Computed values

BaTa8O12 (R-3) was studied in r²SCAN, from the Fermi surface, where its mean plasma frequency equals 1.99 eV. Within r²SCAN+rVV10, CaMgSn2Sb4 (R-3m, rhombohedral) is found to have a formation energy of -0.24 eV/atom. CrKr2F10 (R-3m, rhombohedral) was studied in r²SCAN+rVV10, where its magnetic moment equals 0.00 μB/atom. Within r²SCAN, Ti4NbN4 (I4/m) (spin-orbit: if heavy) is found to have a logarithmic mean energy of the phonons that couple of 33.2 meV, a London penetration depth without defects in r2SCAN, with any correction for spin-orbit coupling of 65 nm, a coherence length without defects in r2SCAN, with any correction for spin-orbit coupling of 125 nm, a spread of the superconducting gap over the Fermi surface in r2SCAN, with any correction for spin-orbit coupling of 65 % and a product of λ and the phonons' mean square energy in r2SCAN, with any correction for spin-orbit coupling of 922 meV².